B2GP-PLYP-D3(BJ)//ωB97X-D3(BJ) gives the gas-phase dissociative ionization e⁻ + Ru(CO)3(N2) → Ru(CO)3⁺ + N2 + 2 e⁻ (remark: not checked against measurements) a thermodynamic energy threshold E_thr at 0 K of 8.76 eV.

a mean-field microkinetic model on r²SCAN+rVV10//rev-vdW-DF2 (worse than guessing on published processes) gives thermal ALD of Mo on Mo(110) from MoO2Br2, then Zn(C2H5)2 (doses: 10 Pa for 2 s then 100 Pa for 10 s, with 5 s purges) (remark: this model missed its lab check; saturation is unsure, as dense layers rebuild the surface; no growth of Mo, with solid C favoured; that may be false, as this functional puts deposition too far uphill; not yet steady; the outcome rests on a by-product's vapour pressure, which is very unsure) a net areal density of Mo atoms added per cycle at 200 °C of 0.00 atoms/nm².

r²SCAN+rVV10 gives wz-AlN with a cation-site In concentration of 41.7% (fully relaxed Al28In20N48 supercell, one special quasi-random structure) a c-axis longitudinal acoustic velocity with piezoelectric stiffening of 8.02 km/s.

r²SCAN+rVV10 predicts that the reaction Ca-O + H2O → Ca-OH + H-O of one molecule with one Ca-O bond in amorphous-phase CaMgSi2O6 (at one 2.24 Å bond picked for a low transition state, with the attacked Ca bonded to 5 O, and the leaving O to 1 Si, 1 Mg and 1 Ca at angles of 99° and 107° to the bond) (remark: barely checked against measurements; a learned potential made the glass; other bonds change too; probably about 0.2 eV too low, to judge by coupled cluster on molecules; the search is unsure in glasses with a metal; the attacked bond doesn't fully break) has a ΔE‡ (relative to the separated gas molecule and glass) of -0.56 eV and a barrier height from the molecule's lowest-energy configuration adjacent to the bond of 0.28 eV.

rev-vdW-DF2 predicts that 3-layer MoSe2 with AbA CaC AbA stacking (stacking written from the bottom layer up, anion sites capitalized, field-effect doping with two symmetric gates, 300 K electronic temperature, no relaxation upon doping, top vacuum referenced to bottom vacuum, both extrapolated to the midpoint between the two surface atomic planes) (remark: the same calculation in r2SCAN+rVV10 missed its lab check) has a ΔV at nh = 3×10¹³ cm⁻² of 0.0 mV, a ΔV at nh = 1×10¹³ cm⁻² of 0.0 mV, a ΔV at nh = 0.3×10¹³ cm⁻² of 0.0 mV, a potential step ΔV at zero doping of 0.0 mV, an electrostatic potential step Δφ at a 2D electron density of 0.3×10¹³ cm⁻² of 0.0 mV and an electrostatic potential step Δφ at a 2D electron density of 1×10¹³ cm⁻² of 0.0 mV.

CCSD(T)//PBE0-D3(BJ) predicts that the gas-phase reaction NiCp2 + HF → NiCpF + CpH (remark: not checked against measurements; the program warned about an electronic state; the barrier from the reactants' complex may be much higher) has an enthalpy of activation at 298 K (one step, relative to separated reactants) of 99.2 kJ/mol.

PBE0-D3(BJ)//ωB97X-D3(BJ) gives the gas-phase dissociative electron attachment e⁻ + MoCl(NMe2) → Mo(NMe2) + Cl⁻ (remark: not checked against measurements) a thermodynamic energy threshold E_thr at 0 K of 1.04 eV.

PBEsol gives ZrPdSi [Pnma] (r2SCAN structure, axes b < a < c) a Fermi velocity averaged over the Fermi surface of 3.26 ×10⁵ m/s.